Compound & Space group & Case & Functional & Result \\
\hline
Pd₇Se₄(100)/Ag₂ZnSnS₄(103) junction & - & - & r²SCAN+rVV10 & interface dipole Δ -0.12 eV \\
RhIr2InB & P4/mmm & 193Ir Mössbauer spectrum & r2SCAN & Ir quadrupole splitting -2.82 mm/s; Ir-site V_zz -18.2 ×10²¹ V/m²; η_Q(Ir) 0.18 \\